formula & space group & method & remark & magnetic moment [μB/atom] \\
\hline
MgGa$_{2}$SiP$_{4}$ & I$\bar{4}$2m, no. 121 & r²SCAN & - & 0.00 \\
Be$_{2}$Al$_{3}$BS$_{8}$ & C2, no. 5 & r²SCAN & - & 0.00 \\
AlTi4Si2N8 & R3m & r²SCAN & - & 0.00 \\
Cu$_{2}$SiS$_{3}$ & Imm2, no. 44 & r²SCAN & - & 0.00 \\
VO$_{2}$F & Pmma, no. 51 & r²SCAN+U & - & 0.00 \\
Hf$_{2}$C & R$\bar{3}$m, no. 166 & r²SCAN & - & 0.00 \\
Cu5Pt4O9 & I-42m & r²SCAN+U & - & 0.00 \\
MgSc3NOF12 & R3m & r²SCAN+rVV10 & - & 0.00 \\
NdDyBiO4I & P4mm & HSE & 4f moments left out & 0.00 \\
CoTa$_{9}$O$_{24}$ & P1, no. 1 & r²SCAN+rVV10 & - & 0.00 \\
InSiS3 & P-31m & r²SCAN+rVV10 & - & 0.00 \\
fluorite-type CuAl$_{2}$ & - & GGA-PBEsol & - & 0.00 \\
In(TeO3)Br & Pnma & r²SCAN+rVV10 & - & 0.00 \\
Li$_{2}$HfV$_{6}$N$_{9}$ & P6$_{3}$22, no. 182 & r²SCAN & the magnetic order is undecided & 0.01 \\
Sr$_{2}$CeO$_{4}$ & Pbam, no. 55 & r²SCAN & - & 0.00 \\
CdGa$_{2}$SnAs$_{4}$ & I$\bar{4}$, no. 82 & r²SCAN+rVV10 & - & 0.00 \\
LaY$_{7}$O$_{12}$ & C2/c, no. 15 & HSE & - & 0.00 \\
Pb7Bi4Te11Se2 & P-3m1 & r²SCAN+rVV10 & - & 0.00 \\
MnGeP2 & I-42d & r²SCAN & - & 0.00 \\
ordered CsIn$_{0.5}$Ga$_{0.5}$Te$_{2}$ & Cc, no. 9 & r²SCAN+rVV10 & - & 0.00 \\
CoTiTa$_{2}$O$_{8}$ & C2/m, no. 12 & r²SCAN+U & - & 0.00 \\
YSnS$_{2}$ & R$\bar{3}$m, no. 166 & r²SCAN+rVV10 & - & 0.00 \\
ZnIn$_{4}$SnN$_{6}$ & P2$_{1}$, no. 4 & r²SCAN+rVV10 & - & 0.00 \\
In$_{2}$Te$_{3}$ & P$\bar{3}$m1, no. 164 & optB86b-vdW & - & 0.00 \\
Tm$_{3}$Os & Pnma, no. 62 & r²SCAN & 4f moments left out & 0.00 \\
YS2 & P4/nmm & vdW-DF3-opt2 & - & 0.00 \\
Pt$_{4}$InBi$_{3}$ & P$\bar{6}$m2, no. 187 & r²SCAN & - & 0.00 \\
LaOI & P4/nmm, no. 129 & r²SCAN & - & 0.00 \\
LiBi$_{3}$S$_{5}$ & P$\bar{1}$, no. 2 & r²SCAN+rVV10 & - & 0.00 \\
Pd$_{6}$PH$_{3}$ & Pmma, no. 51 & r²SCAN & - & 0.00 \\
Sc$_{3}$Zr$_{2}$N$_{5}$ & R$\bar{3}$m, no. 166 & r²SCAN & - & 0.00 \\
KAu3SnSi2Te6 & P312 & r²SCAN+rVV10 & - & 0.00 \\